Computed values

With r2SCAN+rVV10 and r2SCAN, we obtain for sodium tetrachlorogallate (NaGaCl4) (P212121) a main Raman peak position of 337 cm⁻¹, an area % of the strongest Raman peak of 40, a Raman efficiency of the strongest peak of 150 ×10⁻⁹ per cm per sr, a Raman efficiency (total) of 360 ×10⁻⁹ per cm per sr and an average electronic contribution to the dielectric constant of 2.69.
With r2SCAN, we obtain for As2Te2O9 (Cc) a main Raman peak position of 428 cm⁻¹, an area % of the strongest Raman peak of 12, a Raman efficiency of the strongest peak of 140 ×10⁻⁹ per cm per sr, a Raman efficiency (total) of 1200 ×10⁻⁹ per cm per sr and an average electronic contribution to the dielectric constant of 3.96.
With r2SCAN, we obtain for Ba2(BO3)Br (P-3m1) a main Raman peak position of 100 cm⁻¹, an area % of the strongest Raman peak of 20, a Raman efficiency of the strongest peak of 36 ×10⁻⁹ per cm per sr, a Raman efficiency (total) of 180 ×10⁻⁹ per cm per sr and an average electronic contribution to the dielectric constant of 3.08.
Calculations on Rb2CaH4 (I4/mmm) with r2SCAN yield a main Raman peak position of 961 cm⁻¹, an area % of the strongest Raman peak of 67, a Raman efficiency of the strongest peak of 24 ×10⁻⁹ per cm per sr, a Raman efficiency (total) of 36 ×10⁻⁹ per cm per sr and an average electronic contribution to the dielectric constant of 2.79.